AuBa (#194) | HSE03 | lowest ω_opt(Γ) (< 0 if imaginary): 44.71 cm⁻¹